Within PBEsol, GaInAsSb (P3m1) is found to have a theoretical energy gap of 0.00 eV. Within HISS, Au₂ZnSiS₄ (Pmn2₁) is found to have a theoretical energy gap of 2.90 eV. In4BAs2PSb2 (Cm) (-2.4% biaxial strain in the (001) plane) was studied in r2SCAN (remark: doubtful: the gap is so narrow that the bands may be crossed or inverted), where its theoretical energy gap equals 0.06 eV. Li₂TaNbO₆ (Amm2) was studied in HSE06, where its theoretical energy gap equals 5.04 eV. Within B3PW91, calcium disulfide (Immm) is found to have a theoretical energy gap of 1.65 eV. Hf₂PbGeO₈ (Cmmm) was studied in r2SCAN+rVV10, where its theoretical energy gap equals 1.36 eV. Na₃TeF (Pm3̄m) (under 4 GPa pressure) was studied in B1WC, where its theoretical energy gap equals 3.76 eV. Within HSE06, CaCo2SiP (I4mm) is found to have a theoretical energy gap of 0.00 eV. Within r2SCAN+SOC, AgCs₂GaF₆ (P3̄m1) (fixed AgTl₂GaF₆ cell) is found to have a theoretical energy gap of 3.87 eV. monoclinic AlNbO4 (C2/m) was studied in HISS, where its theoretical energy gap equals 6.06 eV. Within rMS-RPBEl, η-Ti₃N₂ (R3̄m) (under 4.5 GPa pressure) is found to have a theoretical energy gap of 0.00 eV. TaS (I41md) was studied in PBEsol, where its theoretical energy gap equals 0.00 eV. Within LDA, BaScCu₂Ge₂ (P3̄m1) (fixed BaYCu₂Ge₂ cell) is found to have a theoretical energy gap of 0.00 eV. MgSc₂GeO₆ (R3) was studied in AM05, where its theoretical energy gap equals 4.29 eV. Within HSE06+D3(BJ), Sb2OSSe (C2/m) is found to have a theoretical energy gap of 1.37 eV. Within r2SCAN, W₂Al (P6₃/mmc) is found to have a theoretical energy gap of 0.00 eV. Within PBEsol, CuIn₄AlTe₈ (P4̄2m) is found to have a theoretical energy gap of 0.35 eV. Within r2SCAN, MgLa2InN (P4/mmm) is found to have a theoretical energy gap of 0.00 eV. Within r2SCAN, Mn₆InGaC₂ (Fm3̄m) ([001] axis strained uniaxially by +2%) is found to have a theoretical energy gap of 0.00 eV. LiLaPtSn (F4̄3m) (fixed LiScPtSn cell) was studied in sX-LDA, where its theoretical energy gap equals 0.86 eV. MgZn₅S₃Se₃ (P3m1) was studied in CAM-B3LYP, where its theoretical energy gap equals 5.45 eV. Within PBEsol, MgZnSe2 (R3m) is found to have a theoretical energy gap of 1.56 eV. ZrPtO₄ (I4₁md) was studied in MS-B86bl, where its theoretical energy gap equals 1.31 eV. Within HSE12s, ordered In₀.₅Ga₀.₅ (P4/mmm) is found to have a theoretical energy gap of 0.00 eV. hexagonal-diamond Ge (P63/mmc) (+2.4% biaxial strain in the (0001) plane) was studied in r2SCAN, where its theoretical energy gap equals 0.00 eV. Within evGW@r2SCAN, Ga2AlPSb2 (Imm2) is found to have a theoretical energy gap of 1.17 eV. NaScS₂O₈ (P3̄m1) was studied in PBE0-1/3+SOC, where its theoretical energy gap equals 7.76 eV. Cu₃VSSe₃ (R3m) was studied in DD-r2SCANH, where its theoretical energy gap equals 1.93 eV. Ga4AlAs5 (R3m) (on the lattice of Ga4AlP5) was studied in LDA, where its theoretical energy gap equals 1.08 eV. In the lab, Al0.2Ga0.8As (alloy, F-43m) shows a band gap of 1.7 eV (film, host layers of quantum well solar cell). BiSeCl (P63mc) was studied in r2SCAN+D3(BJ), where its theoretical energy gap equals 1.61 eV. Mg2CdHgSe4 (I-42m) was studied in HSE06, where its theoretical energy gap equals 1.94 eV. Within MVS, Bi2Ga2AlSb5 (R3m) (on the lattice of In2Ga2AlSb5) is found to have a theoretical energy gap of 0.00 eV.